DFT results

Formula	Space group	Functional	Result
Ba4O3F2	C2/m	DFT-r2SCAN	elastic constant (C44) 13.7 GPa; elastic constant (C55) 15.6 GPa; elastic constant (C66) 21.9 GPa; elastic constant (C15) -4.4 GPa; elastic constant (C25) -4.1 GPa; elastic constant (C35) -3.9 GPa
Bi4Hg3Sb2	P-1	DFT-HSE06	calculated band gap 0.00 eV
ZnRh6P4	P-6m2	DFT-r2SCAN	elastic constant (C11) 328 GPa; elastic constant (C12) 174 GPa; elastic constant (C13) 183 GPa; elastic constant (C33) 263 GPa; elastic constant (C44) 67.7 GPa
low-temperature rhombohedral Mo4GaS8	-	DFT-HSE06	calculated band gap 1.00 eV
Co2ScSi3	C2/m	DFT-r2SCAN	colour CIELAB (L*) 74; colour CIELAB (a*) -1; colour CIELAB (b*) 0.00; colour CIELAB (C*) 1
Al3SmPb2O8	Pn-3m	DFT-r2SCAN	bulk over shear modulus 2.13; longitudinal sound speed 5.42 km/s; transverse sound speed 2.91 km/s; mean sound speed 3.25 km/s; Debye temperature 390 K; minimum lattice thermal conductivity 1.0 W/(m K)
La5P4O	I4	r²SCAN+rVV10	width of hyperbolic range 0.00 eV; mean interband ε2 from 800 to 2500 nm 3.1
AgCuMg2	Fm-3m	DFT-r2SCAN	unscreened plasma energy of free electrons 8.59 eV; lowest plasmon 9.51 eV; plasmonic quality −ε1/ε2 at 633 nm 0.52; sunlight absorbed by an opaque piece 18 %; daylight through a 10 nm film 20 %; mean interband ε2 from 800 to 2500 nm 13